alpha-PbO2-type GeO2 (Pbcn), +5.4% shear strain between [001] and [010] | AM05 | energy relative to the unstrained cell: 9.763 meV/atom | shear stress: 6.126 GPa
Sc₂GaAlN₄ (No. 10), +2% uniaxial strain along [100], other dimensions held | DFT-r2SCAN | energy relative to the unstrained cell: 5.295 meV/atom | uniaxial stress, positive in tension: 8.556 GPa
TaMo6 (R-3m), -1% biaxial strain in the (0001) plane | EAM (force field) | energy relative to the unstrained cell: 4.207 meV/atom | mean in-plane stress, positive in tension: -4.255 GPa
B₂PAs (No. 122), +1.6% biaxial strain in the (100) plane | DFT-r2SCAN | energy relative to the unstrained cell: 7.002 meV/atom | mean in-plane stress, positive in tension: 5.530 GPa
ZrTiS₄ (No. 164), -2.25% biaxial strain in the (0001) plane | r2SCAN+rVV10 | energy relative to the unstrained cell: 12.65 meV/atom | mean in-plane stress, positive in tension: -4.263 GPa
MgCd₃SeTe₃ (No. 160), +2.4% shear strain between [11-20] and [0001] | PET-OMat-S (machine-learned potential) | energy relative to the unstrained cell: 0.725 meV/atom | shear stress: 0.286 GPa
ZrSnO₄ (No. 119), +1.6% biaxial strain in the (001) plane | TM | energy relative to the unstrained cell: 4.723 meV/atom | mean in-plane stress, positive in tension: 3.587 GPa
rock-salt PbSe (Fm-3m), +6.75% shear strain between [110] and [001] | r2SCAN+rVV10 | energy relative to the unstrained cell: 7.372 meV/atom | shear stress: 1.210 GPa